Computed values

Task: estimate the optB86b-vdW result for hexagonal Co6VGe6 in P6/mmm, no. 191 (on the lattice of HfCo6Ge6).
Answer: D(E) averaged from about 0.4 eV below to about 0.4 eV above EF 0.878 states/eV per atom, spin polarization near EF 7.60 % and largest single-site spin moment (m_max) 1.342 Bohr magnetons

Q: What does DFT-r2SCAN give for rhombohedral GaCr2N in R3m, no. 160 (no spin)?
A: The D(E) averaged from about 0.4 eV below to about 0.4 eV above EF is 1.043 states/eV per atom and the ΔE vs. ferromagnetic start is 402.7 meV per Cr atom.

Q: What does DFT-r2SCAN give for NbMoC2 in P-6m2?
A: The D(E) averaged from about 0.4 eV below to about 0.4 eV above EF is 0.499 states/eV per atom and the ΔE relative to the P-62m configuration is -11.47 meV atom⁻¹.

Task: estimate the mBEEF result for tetragonal CuRh5Os2 in I4/mmm, no. 139 (on the lattice of Fe2Rh5Cu).
Answer: D(E) averaged from about 0.4 eV below to about 0.4 eV above EF 1.151 states/eV per atom

Q: What does DFT-r2SCAN give for Ni9ZnIn2 in P4/mmm?
A: The D(E) averaged from about 0.4 eV below to about 0.4 eV above EF is 0.786 states/eV per atom, the spin polarization near EF is -54.69 % and the largest single-site spin moment (m_max) is 0.536 Bohr magnetons.

Q: What does DFT-r2SCAN give for VZnHgGa in I4/mmm?
A: The D(E) averaged from about 0.4 eV below to about 0.4 eV above EF is 0.436 states/eV per atom and the ΔE relative to the Pmmm configuration is 2.965 meV atom⁻¹.

Q: What does BEEF-vdW give for CoNiPt2 in Pmmm (Pmmm order with 50% unlike pairs)?
A: The D(E) averaged from about 0.4 eV below to about 0.4 eV above EF is 1.230 states/eV per atom, the spin polarization near EF is -44.91 % and the largest single-site spin moment (m_max) is 1.903 Bohr magnetons.

Task: estimate the DFT-PBEsol result for orthorhombic InZr6Hf in Cmmm, no. 65 (P4/mmm order) (remark: doubtful: it relaxed to a cell whose proportions differ from the given one's by over 8%).
Answer: D(E) averaged from about 0.4 eV below to about 0.4 eV above EF 1.197 states/eV per atom

Q: What does DFT (LDA) give for monoclinic Al6NiTi in C2/m, no. 12 (C2/m order with 83% unlike pairs)?
A: The D(E) averaged from about 0.4 eV below to about 0.4 eV above EF is 0.451 states/eV per atom.

Task: estimate the r²SCAN+rVV10 result for monoclinic NbTa2TiS8 in P2/m, no. 10.
Answer: D(E) averaged from about 0.4 eV below to about 0.4 eV above EF 0.467 states/eV per atom

Q: What does rSCAN give for rhombohedral Pb3Ba in R-3m, no. 166?
A: The D(E) averaged from about 0.4 eV below to about 0.4 eV above EF is 0.487 states/eV per atom.

Task: estimate the SOGGA11 result for hexagonal Al2Ag3Ta in P6_3/mmc, no. 194.
Answer: D(E) averaged from about 0.4 eV below to about 0.4 eV above EF 0.455 states/eV per atom